DFT-r2SCAN run on B1 zirconium nitride finished: unit-cell parameter a = 4.588 Å [experimental value: a = 4.61 Å (rock salt)]
DFT-r2SCAN run on ordered Ga0.2Al0.8P in Cm finished: unit-cell parameter a = 6.703 Å, b-axis lattice constant = 19.36 Å, cell parameter along the c axis = 3.871 Å
DFT-PBE run on ordered InAs0.75P0.25 in P-43m finished: unit-cell parameter a = 6.134 Å
DFT-PBE run on CsRbO6Cl2 in R3m, Br substituting for Cl (site 2 of 2), 1 in 6 finished: unit-cell parameter a = 6.292 Å, cell parameter along the c axis = 18.60 Å, average of the 3 shortest interatomic distances from the doping site = 1.703 Å, lattice volume change on a per-atom basis = 0.516 %
DFT-PBE run on scandium monosulfide (ScS) in R-3m, titanium dopant on a scandium site (Ti_Sc), 6.25% Ti doping, +3% biaxial strain in the (111) plane finished: unit-cell parameter a = 3.803 Å, cell parameter along the c axis = 8.704 Å, average of the 6 shortest interatomic distances from the doping site = 2.600 Å, lattice volume change on a per-atom basis = -0.542 %
DFT-PBEsol run on Al2InP3 in I-4m2 finished: unit-cell parameter a = 3.962 Å, cell parameter along the c axis = 16.81 Å
DFT-PBE run on K2NiF4-type MnO4Sr2 (remark: not the ground state) finished: unit-cell parameter a = 3.836 Å, cell parameter along the c axis = 12.55 Å, density = 5.289 g/cm³, avg. NN distance r_NN = 2.100 Å, minimum atomic pair distance r_min = 1.918 Å [experimental value: a = 3.79, c = 12.43 Å (K2MgF4 type)]
DFT-PBEsol run on titanium monosilicide (TiSi) in Cmmm finished: unit-cell parameter a = 3.607 Å, b-axis lattice constant = 4.129 Å, cell parameter along the c axis = 3.790 Å
PBE+D3(BJ) run on 1T-platinum diselenide in P-3m1, ε_biaxial = -2%, strain plane (0001) finished: unit-cell parameter a = 3.696 Å, cell parameter along the c axis = 4.972 Å [experimental value: unstrained PtSe2 (trigonal, C6, P-3m1): a = 3.724, c = 5.062 Å]
DFT-PBEsol run on Fe2Ni in Immm, zinc dopant on a nickel site (Zn_Ni), substitution level 1/9 finished: unit-cell parameter a = 2.509 Å, b-axis lattice constant = 3.408 Å, cell parameter along the c axis = 7.803 Å, average of the 12 shortest interatomic distances from the doping site = 2.525 Å, lattice volume change on a per-atom basis = 0.551 %
DFT-PBEsol run on HfTiSi4 in F222, Ni substituting for Si (14-fold site), 1 in 24 finished: unit-cell parameter a = 4.891 Å, b-axis lattice constant = 8.351 Å, cell parameter along the c axis = 8.710 Å, average of the 14 shortest interatomic distances from the doping site = 2.826 Å, lattice volume change on a per-atom basis = 0.062 %
DFT-PBE run on MoO9Re2 in Cmmm, bromine dopant on an oxygen site (Br_O) (site 3 of 4), substitution level 1/18 finished: unit-cell parameter a = 7.351 Å, b-axis lattice constant = 12.84 Å, cell parameter along the c axis = 4.031 Å, average of the 2 shortest interatomic distances from the doping site = 2.269 Å, lattice volume change on a per-atom basis = 5.994 %